DFT results

Crystal, Space group, System, Functional, Result
W, Im-3m, "interstitial O at the ⟨100⟩ edge dislocation, Burgers vector ⟨100⟩, line along ⟨011⟩, glide plane (011), one defect per 8.9 Å of line", DFT (PBEsol), "nearest-neighbor distance of O in the bulk 1.94 angstrom; q_Löwdin(O), bulk -0.46 e"
GaAs, F-43m, "O on As's site at the perfect screw dislocation, Burgers vector 1/2⟨110⟩, line along ⟨110⟩, core structure: glide set, reconstructed with a double period, one defect per 16.0 Å of line", r2SCAN meta-GGA, "nearest-neighbor distance of O at the dislocation core, charge state -1 1.96 angstrom; Löwdin Q(O), core site, charge state -1 -0.67 e; core-centre distance of the minimum-energy site, charge -1 1.0 angstrom; excess Voronoi volume of its most stable site in the clean dislocation core, for charge state -1 5.5 %"